First-principles data

Q: What does LAK ΔSCF on r²SCAN geometries give for a Zn atom (with a share of the trapped electrons; neighbours O at 1.92 and 1.93 Å; nearest metal In at 2.51 Å; 4.99 Å from the defect) at interstitial H (charge -1; as a hydroxyl; nearest metals Ga at 2.4 Å, In at 2.5 Å, Zn at 2.7 Å, In at 2.9 Å and In at 3.0 Å) in amorphous InGaZnO4 of low density (4.75 g/cm³) (remark: not checked against measurements; a learned potential made the glass; metals trap two of the electrons, and in HSE06 such forms are almost never as stable as charge +1; without the cell's charged background, about 0.2 eV higher per unit of positive charge)?
A: The core-level Zn 2p binding-energy shift (relative to its element's mean in the defect-free film) is 0.18 eV.

Task: estimate the HSE06 ΔSCF on r²SCAN geometries result for a Zn atom (neighbours O at 1.91, 2.02, 2.14 and 2.22 Å; H at 1.76 Å; nearest metal Zn at 2.72 Å; 1.76 Å from the defect) at interstitial H (charge -1; as H on metal; nearest metals Zn at 1.8 Å, In at 1.9 Å, Zn at 3.0 Å, Zn at 3.1 Å and In at 3.2 Å) in amorphous multicomponent oxide with In, Ga and Zn cations in a mole ratio of 4:2:3 (remark: not checked against measurements; a learned potential made the glass; usually not the lowest form at this charge; without the cell's charged background, about 0.2 eV higher per unit of positive charge).
Answer: core-level Zn 2p binding-energy shift (relative to its element's mean in the defect-free film) -0.41 eV

Q: What does LAK ΔSCF on r²SCAN geometries give for a Zn atom (neighbours O at 1.95, 1.96, 2.05 and 2.18 Å; H at 1.83 Å; nearest metal Zn at 2.76 Å; 1.83 Å from the defect) at an O vacancy holding one H (charge -1; as H on metal; the missing O was bonded to 3 In and 1 Zn; nearest metals In at 1.7 Å, In at 2.3 Å, In at 2.5 Å, In at 2.5 Å and Zn at 3.5 Å) in amorphous In-Zn oxide (In:Zn = 1:1) (remark: not checked against measurements; a learned potential made the glass; it may ionize in a larger cell; metals trap two of the electrons, and in HSE06 such forms are almost never as stable as charge +1; without the cell's charged background, about 0.2 eV higher per unit of positive charge)?
A: The core-level Zn 2p binding-energy shift (relative to its element's mean in the defect-free film) is -0.25 eV.

Q: What does r²SCAN ΔSCF give for the metal atom (of those within 4 Å) whose 1s level changes most at interstitial H (charge +1) in amorphous multicomponent oxide with In, Ga and Zn cations in a mole ratio of 1:1:4 (remark: not checked against measurements; a learned potential made the glass; without the cell's charged background, about 0.2 eV higher per unit of positive charge; some sites include a lasting rearrangement of the glass)?
A: The core-level Zn 2p binding-energy shift (relative to its element's mean in the defect-free film, mean over 8 sites where that is Zn) is 0.09 eV, the core-level Zn 2p binding-energy shift (relative to its element's mean in the defect-free film, lowest of 8 sites where that is Zn) is -0.53 eV and the core-level Zn 2p binding-energy shift (relative to its element's mean in the defect-free film, highest of 8 sites where that is Zn) is 0.84 eV.

Q: What does HSE06 ΔSCF on r²SCAN geometries give for a Zn atom (neighbours O at 1.88, 1.98 and 2.01 Å; H at 1.61 Å; nearest metal Zn at 3.15 Å; 1.61 Å from the defect) at an O vacancy holding one H (charge +1; as H on metal; the missing O was bonded to 1 Ga and 3 Zn; nearest metals Zn at 1.7 Å, Zn at 1.8 Å, Zn at 2.6 Å, Ga at 3.2 Å and Ga at 3.2 Å) in amorphous Ga-Zn oxide (Ga:Zn = 1:1) (remark: not checked against measurements; a learned potential made the glass; includes a lasting rearrangement of the glass; without the cell's charged background, about 0.2 eV higher per unit of positive charge)?
A: The core-level Zn 2p binding-energy shift (relative to its element's mean in the defect-free film) is 0.11 eV.

Task: estimate the HSE06 ΔSCF on r²SCAN geometries result for a Zn atom (with a share of the trapped electrons; neighbours O at 1.98, 2.02 and 2.09 Å; nearest metal In at 2.64 Å; 2.36 Å from the defect) at interstitial H (charge -1; as a hydroxyl; nearest metals Zn at 2.4 Å, Zn at 2.5 Å, In at 2.5 Å, In at 2.9 Å and In at 3.3 Å) in amorphous multicomponent oxide with In, Ga and Zn cations in a mole ratio of 5:1:3 (remark: not checked against measurements; a learned potential made the glass; it may ionize in a larger cell; metals trap two of the electrons, and in HSE06 such forms are almost never as stable as charge +1; includes a lasting rearrangement of the glass; without the cell's charged background, about 0.2 eV higher per unit of positive charge).
Answer: core-level Zn 2p binding-energy shift (relative to its element's mean in the defect-free film) -0.15 eV

Q: What does LAK ΔSCF on r²SCAN geometries give for a Zn atom (neighbours O at 1.90, 1.97, 1.99 and 2.02 Å; nearest metal Zn at 2.78 Å; 2.25 Å from the defect) at an O vacancy (charge +2; the missing O was bonded to 3 In and 1 Zn; nearest metals In at 2.1 Å, In at 2.2 Å, Zn at 2.3 Å, In at 2.7 Å and Zn at 3.2 Å) in amorphous InZnO_x (In/Zn = 2/1) (remark: not checked against measurements; a learned potential made the glass; includes a lasting rearrangement of the glass; without the cell's charged background, about 0.2 eV higher per unit of positive charge)?
A: The core-level Zn 2p binding-energy shift (relative to its element's mean in the defect-free film) is -0.23 eV.

Task: estimate the HSE06 ΔSCF on r²SCAN geometries result for a Zn atom (neighbours O at 1.94, 1.97 and 2.04 Å; H at 1.69 Å; nearest metal Zn at 2.92 Å; 1.69 Å from the defect) at interstitial H (charge -1; as H on metal; nearest metals Zn at 1.7 Å, Zn at 1.7 Å, Ga at 2.6 Å, Zn at 2.7 Å and Ga at 3.0 Å) in amorphous multicomponent oxide with In, Ga and Zn cations in a mole ratio of 1:3:6 (remark: not checked against measurements; a learned potential made the glass; usually not the lowest form at this charge; without the cell's charged background, about 0.2 eV higher per unit of positive charge).
Answer: core-level Zn 2p binding-energy shift (relative to its element's mean in the defect-free film) -0.10 eV

Task: estimate the r²SCAN ΔSCF result for the nearest metal to an H on metal at an O vacancy holding two H (charge 0) in amorphous InZnO_x (In/Zn = 1/3) (remark: not checked against measurements; a learned potential made the glass; some sites include a lasting rearrangement of the glass).
Answer: core-level Zn 2p binding-energy shift (relative to its element's mean in the defect-free film, mean over 7 sites where that is Zn) 0.19 eV, core-level Zn 2p binding-energy shift (relative to its element's mean in the defect-free film, lowest of 7 sites where that is Zn) -0.01 eV, core-level Zn 2p binding-energy shift (relative to its element's mean in the defect-free film, highest of 7 sites where that is Zn) 0.35 eV and scatter (1σ) of the core-level Zn 2p binding-energy shift (over 7 sites where that is Zn) 0.12 eV

Q: What does HSE06 ΔSCF on r²SCAN geometries give for the metal atom (of those within 4 Å) whose 1s level changes most at an O vacancy (charge +2) in amorphous multicomponent oxide with In, Ga and Zn cations in a mole ratio of 1:2:1 (remark: not checked against measurements; a learned potential made the glass; without the cell's charged background, about 0.2 eV higher per unit of positive charge; some sites include a lasting rearrangement of the glass)?
A: The core-level Zn 2p binding-energy shift (relative to its element's mean in the defect-free film, mean over 5 sites where that is Zn) is 0.54 eV, the core-level Zn 2p binding-energy shift (relative to its element's mean in the defect-free film, lowest of 5 sites where that is Zn) is -0.26 eV and the core-level Zn 2p binding-energy shift (relative to its element's mean in the defect-free film, highest of 5 sites where that is Zn) is 0.95 eV.

Q: What does LAK ΔSCF on r²SCAN geometries give for a Zn atom (neighbours O at 1.91, 1.93, 2.06 and 2.11 Å; nearest metal Zn at 2.74 Å; 3.86 Å from the defect) at an O vacancy (charge +2; the missing O was bonded to 1 Ga and 2 Zn; nearest metals Ga at 1.9 Å, Zn at 2.9 Å, Ga at 2.9 Å, Zn at 3.0 Å and Zn at 3.1 Å) in amorphous GaZnO_x (Ga/Zn = 2/1) (remark: not checked against measurements; a learned potential made the glass; without the cell's charged background, about 0.2 eV higher per unit of positive charge)?
A: The core-level Zn 2p binding-energy shift (relative to its element's mean in the defect-free film) is 0.21 eV.

Q: What does HSE06 ΔSCF on r²SCAN geometries give for a Zn atom (neighbours O at 1.93, 1.94, 1.94 and 2.33 Å; nearest metal Ga at 2.82 Å; 2.37 Å from the defect) at an O vacancy (charge +2; the missing O was bonded to 2 Ga and 1 Zn; nearest metals Ga at 2.1 Å, Zn at 2.4 Å, Zn at 3.1 Å, Ga at 3.2 Å and Zn at 3.5 Å) in amorphous multicomponent oxide with In, Ga and Zn cations in a mole ratio of 1:1:2 (remark: not checked against measurements; a learned potential made the glass; without the cell's charged background, about 0.2 eV higher per unit of positive charge)?
A: The core-level Zn 2p binding-energy shift (relative to its element's mean in the defect-free film) is 0.59 eV.

Q: What does r²SCAN ΔSCF on HSE06 geometries give for a Zn atom (bonded to 4 O at 1.90 to 2.02 Å; 6.2 Å into the amorphous InGa3Zn2O8 from the interface) in a stack of amorphous HfO2 on amorphous InGa3Zn2O8 (remark: atoms' shifts narrowly missed their lab check; one small model of the interface)?
A: The core-level Zn 2p binding-energy shift (relative to the mean line inside the amorphous InGa3Zn2O8) is -0.44 eV.

Task: estimate the HSE06 ΔSCF on r²SCAN geometries result for the nearest metal to an H on metal at interstitial H (charge -1) in amorphous In-Ga-Zn oxide (In:Ga:Zn = 3:1:1) (remark: not checked against measurements; a learned potential made the glass; without the cell's charged background, about 0.2 eV higher per unit of positive charge; some sites include a lasting rearrangement of the glass; most sites probably have a lower form).
Answer: core-level Zn 2p binding-energy shift (relative to its element's mean in the defect-free film, mean over 4 sites where that is Zn) 0.08 eV, core-level Zn 2p binding-energy shift (relative to its element's mean in the defect-free film, lowest of 4 sites where that is Zn) -0.21 eV and core-level Zn 2p binding-energy shift (relative to its element's mean in the defect-free film, highest of 4 sites where that is Zn) 0.36 eV

Task: estimate the LAK ΔSCF on r²SCAN geometries result for a Zn atom (with a share of the trapped electrons; neighbours O at 1.95 and 1.99 Å; nearest metal Zn at 2.39 Å; 1.36 Å from the defect) at an O vacancy (charge 0; the missing O was bonded to 4 Zn; nearest metals Zn at 1.4 Å, Zn at 1.9 Å, Zn at 1.9 Å, Ga at 3.3 Å and Zn at 3.5 Å) in amorphous GaZnO_x (Ga/Zn = 1/5) (remark: not checked against measurements; a learned potential made the glass).
Answer: core-level Zn 2p binding-energy shift (relative to its element's mean in the defect-free film) 0.62 eV

Task: estimate the HSE06 ΔSCF on r²SCAN geometries result for the complex formed by a zinc self-interstitial and oxygen-site sulfur in zincite (zinc(II) oxide) (charge +2, atom: Zn with 5 O at 2.01 to 2.51 Å, 1 S at 2.40 Å and 6 Zn at 2.46 to 2.69 Å, part of the defect) (remark: such values missed their lab check, which had only other elements).
Answer: core-level Zn 2p binding-energy shift (relative to the perfect crystal) 2.28 eV

Task: estimate the HSE06 ΔSCF on r²SCAN geometries result for a Zn atom (neighbours O at 1.97, 2.01, 2.03 and 2.10 Å; H at 1.83 Å; nearest metal Zn at 2.85 Å; 1.83 Å from the defect) at interstitial H (charge -1; as H on metal; nearest metals Zn at 1.8 Å, In at 1.9 Å, Zn at 2.4 Å, In at 3.3 Å and Zn at 3.4 Å) in amorphous multicomponent oxide with In, Ga and Zn cations in a mole ratio of 2:1:2 (remark: not checked against measurements; a learned potential made the glass; usually not the lowest form at this charge; without the cell's charged background, about 0.2 eV higher per unit of positive charge).
Answer: core-level Zn 2p binding-energy shift (relative to its element's mean in the defect-free film) -0.76 eV

Task: estimate the r²SCAN ΔSCF result for a Zn atom (with a share of the trapped electrons; neighbours O at 1.98, 1.99 and 2.02 Å; nearest metal Ga at 2.36 Å; 4.23 Å from the defect) at an O vacancy holding one H (charge -1; as H on metal; the missing O was bonded to 2 In, 1 Ga and 1 Zn; nearest metals Ga at 1.8 Å, In at 1.9 Å, Zn at 2.6 Å, In at 3.0 Å and Ga at 3.6 Å) in amorphous multicomponent oxide with In, Ga and Zn cations in a mole ratio of 1:3:2 (remark: not checked against measurements; a learned potential made the glass; it may ionize in a larger cell; metals trap two of the electrons, and in HSE06 such forms are almost never as stable as charge +1; without the cell's charged background, about 0.2 eV higher per unit of positive charge).
Answer: core-level Zn 2p binding-energy shift (relative to its element's mean in the defect-free film) -0.83 eV

Q: What does r²SCAN ΔSCF on HSE06 geometries give for a Zn atom (bonded to 4 O at 1.87 to 2.11 Å; 4.0 Å from the defect's centre; 1.3 Å into the amorphous HfO2 from the interface) at an O vacancy with added F (charge +1; 0.8 Å into the amorphous InGaZnO4 from the interface) in a stack of HfO<sub>2</sub> on InGaZnO<sub>4</sub> (both amorphous) (remark: atoms' shifts narrowly missed their lab check; one small model of the interface; includes a wider rearrangement of the stack; atoms move off their sites; the band offset between the layers probably has the wrong sign)?
A: The core-level Zn 2p binding-energy shift (relative to the mean line inside the amorphous InGaZnO4 without the defect) is -0.16 eV.

Q: What does HSE06 ΔSCF on r²SCAN geometries give for a Zn atom (neighbours O at 1.90, 1.91 and 1.95 Å; H at 1.69 Å; nearest metal Zn at 2.96 Å; 1.69 Å from the defect) at an O vacancy holding one H (charge +1; as H on metal; the missing O was bonded to 2 In and 2 Zn; nearest metals Zn at 1.9 Å, In at 2.0 Å, In at 2.2 Å, Zn at 2.4 Å and Zn at 3.0 Å) in amorphous multicomponent oxide with In, Ga and Zn cations in a mole ratio of 5:1:6 (remark: not checked against measurements; a learned potential made the glass; without the cell's charged background, about 0.2 eV higher per unit of positive charge)?
A: The core-level Zn 2p binding-energy shift (relative to its element's mean in the defect-free film) is 0.37 eV.

Task: estimate the LAK ΔSCF on r²SCAN geometries result for a Zn atom (with a share of the trapped electrons; neighbours O at 1.90 and 2.08 Å; nearest metal Zn at 2.73 Å; 2.59 Å from the defect) at an O vacancy holding one H (charge -1; as H on metal; the missing O was bonded to 4 Zn; nearest metals Zn at 1.8 Å, Zn at 1.9 Å, Zn at 2.4 Å, Zn at 2.6 Å and Zn at 3.2 Å) in amorphous InZnO_x (In/Zn = 1/5) (remark: not checked against measurements; a learned potential made the glass; it may ionize in a larger cell; metals trap two of the electrons, and in HSE06 such forms are almost never as stable as charge +1; without the cell's charged background, about 0.2 eV higher per unit of positive charge).
Answer: core-level Zn 2p binding-energy shift (relative to its element's mean in the defect-free film) -0.24 eV